Simulation summary

GGA-PBE run on AlInNSb (space group Pmm2) finished: density of electronic states g(E) within roughly 0.2 eV on either side of the Fermi level = 0.308 states/eV per atom, avg. Fermi velocity v_F = 7.315 10⁵ m/s
AM05 run on MoTi3CN (space group Imm2), -1.5% [010] uniaxial strain finished: density of electronic states g(E) within roughly 0.2 eV on either side of the Fermi level = 0.531 states/eV per atom
LDA run on AlGaNP (space group Pmm2) (remark: doubtful) finished: density of electronic states g(E) within roughly 0.2 eV on either side of the Fermi level = 0.038 states/eV per atom
r²SCAN run on PbAl2BaO6 (space group P4/mmm) finished: density of electronic states g(E) within roughly 0.2 eV on either side of the Fermi level = 0.465 states/eV per atom
rSCAN run on ordered Sn0.625Ge0.375 (space group Cm) finished: density of electronic states g(E) within roughly 0.2 eV on either side of the Fermi level = 0.049 states/eV per atom
GGA-PBEsol run on WCoSi (space group P3112) finished: density of electronic states g(E) within roughly 0.2 eV on either side of the Fermi level = 0.779 states/eV per atom
RPBE run on Pd2GeBi (space group Cm) finished: density of electronic states g(E) within roughly 0.2 eV on either side of the Fermi level = 0.354 states/eV per atom
rVV10 run on MoPtS4 (space group P-6m2) finished: density of electronic states g(E) within roughly 0.2 eV on either side of the Fermi level = 0.528 states/eV per atom
LDA run on NbTe2, sheet finished: density of electronic states g(E) within roughly 0.2 eV on either side of the Fermi level = 0.717 states/eV per atom
revPBE run on FeCoB2 (space group Pmn21), -1.5% biaxial strain in the (010) plane, other dimensions held finished: density of electronic states g(E) within roughly 0.2 eV on either side of the Fermi level = 0.566 states/eV per atom, degree of spin polarisation around E_F = -65.27 %, highest spin magnetic moment among all atomic sites = 1.233 μ_B, strain energy = 7.488 meV atom⁻¹, half-trace of the in-plane stress tensor (compression negative) = -10.48 GPa
GGA-PBE run on Pd2SrSb2 (space group P4/nmm) finished: density of electronic states g(E) within roughly 0.2 eV on either side of the Fermi level = 0.480 states/eV per atom
r²SCAN run on Pb3Ba (space group Pm-3m) (remark: doubtful) finished: density of electronic states g(E) within roughly 0.2 eV on either side of the Fermi level = 0.363 states/eV per atom, avg. Fermi velocity v_F = 4.526 10⁵ m/s
GGA-PBE run on C15 Al2Ca (space group Fd-3m) finished: density of electronic states g(E) within roughly 0.2 eV on either side of the Fermi level = 0.474 states/eV per atom, energy difference ΔE with respect to the P6/mmm phase = -74.43 meV atom⁻¹
LDA run on BiCuNH (space group R3m) finished: density of electronic states g(E) within roughly 0.2 eV on either side of the Fermi level = 0.156 states/eV per atom, avg. Fermi velocity v_F = 3.299 10⁵ m/s
GGA-PBE run on B2 FeCo (space group Pm-3m), ε = +2.4% along [001], all other strain components zero (remark: doubtful) finished: density of electronic states g(E) within roughly 0.2 eV on either side of the Fermi level = 0.667 states/eV per atom, strain energy = 5.198 meV atom⁻¹
revPBE run on AgAl (space group P-6m2) finished: density of electronic states g(E) within roughly 0.2 eV on either side of the Fermi level = 0.252 states/eV per atom, avg. Fermi velocity v_F = 10.27 10⁵ m/s
r²SCAN run on Si2CGe (space group P-4m2) finished: density of electronic states g(E) within roughly 0.2 eV on either side of the Fermi level = 0.109 states/eV per atom
r²SCAN run on SrLi2 (space group Fd-3m), at the lattice parameters of Li2Ca (remark: doubtful) finished: density of electronic states g(E) within roughly 0.2 eV on either side of the Fermi level = 0.849 states/eV per atom
GGA-PBE run on B1 ZrN finished: density of electronic states g(E) within roughly 0.2 eV on either side of the Fermi level = 0.342 states/eV per atom, avg. Fermi velocity v_F = 9.991 10⁵ m/s
GGA-PBE run on ordered Ta0.4Nb0.6N (space group P-6m2), biaxial ε_∥ = +1.2%, (0001) plane (remark: doubtful) finished: density of electronic states g(E) within roughly 0.2 eV on either side of the Fermi level = 0.088 states/eV per atom
MS2 run on SiTi (space group I-4m2), at the lattice parameters of SiGa finished: density of electronic states g(E) within roughly 0.2 eV on either side of the Fermi level = 0.355 states/eV per atom, avg. Fermi velocity v_F = 4.214 10⁵ m/s
GGA-PBEsol run on WTiN2 (space group R-3m), at a pressure of 6 GPa finished: density of electronic states g(E) within roughly 0.2 eV on either side of the Fermi level = 0.503 states/eV per atom, avg. Fermi velocity v_F = 6.238 10⁵ m/s
GGA-PBE run on Ag2WTiS4 (space group P3m1), at a pressure of 1 GPa finished: density of electronic states g(E) within roughly 0.2 eV on either side of the Fermi level = 0.395 states/eV per atom, degree of spin polarisation around E_F = 10.47 %, highest spin magnetic moment among all atomic sites = 0.216 μ_B
GGA-PBE run on CuS (space group P42/mmc), at a pressure of 10 GPa finished: density of electronic states g(E) within roughly 0.2 eV on either side of the Fermi level = 0.366 states/eV per atom, avg. Fermi velocity v_F = 6.551 10⁵ m/s
GGA-PBE run on PbHg (space group R-3m) finished: density of electronic states g(E) within roughly 0.2 eV on either side of the Fermi level = 0.470 states/eV per atom, avg. Fermi velocity v_F = 9.782 10⁵ m/s
PBE+rVV10L run on HfSiCSn (space group R3m) finished: density of electronic states g(E) within roughly 0.2 eV on either side of the Fermi level = 0.533 states/eV per atom, avg. Fermi velocity v_F = 3.662 10⁵ m/s
WC run on Ni6CoMn (space group P4/mmm) finished: density of electronic states g(E) within roughly 0.2 eV on either side of the Fermi level = 1.141 states/eV per atom, degree of spin polarisation around E_F = -65.94 %, highest spin magnetic moment among all atomic sites = 3.283 μ_B
GGA-PBE run on AlGaNAs (space group P3m1), biaxial ε_∥ = -0.8%, (0001) plane finished: density of electronic states g(E) within roughly 0.2 eV on either side of the Fermi level = 0.114 states/eV per atom
SCAN run on Ta5WN3 (space group Cm) finished: density of electronic states g(E) within roughly 0.2 eV on either side of the Fermi level = 0.435 states/eV per atom
r²SCAN run on RuMgP2 (space group R3m) (remark: doubtful: the average over energy may be far from the value at the Fermi level itself, and can even change the other way) finished: density of electronic states g(E) within roughly 0.2 eV on either side of the Fermi level = 0.793 states/eV per atom
GGA-PBEsol run on RuPdSi (space group P-62m), at the lattice parameters of PdNiSi finished: density of electronic states g(E) within roughly 0.2 eV on either side of the Fermi level = 0.891 states/eV per atom, degree of spin polarisation around E_F = -2.54 %, highest spin magnetic moment among all atomic sites = 0.057 μ_B
GGA-PBE run on B2NSb (space group R3m) finished: density of electronic states g(E) within roughly 0.2 eV on either side of the Fermi level = 0.206 states/eV per atom, avg. Fermi velocity v_F = 4.651 10⁵ m/s